Crystal  Symmetry  Theory  Result
Na3ScSb2S6  C2/m  r2SCAN  effective mass of electrons along the crystallographic b axis 0.41 m0; a-axis electron effective mass 0.41 m0; electron effective mass perpendicular to the ab plane 19 m0
RbLuSe₄  P4/nbm  HSE06  theoretical VBM–CBM gap 1.13 eV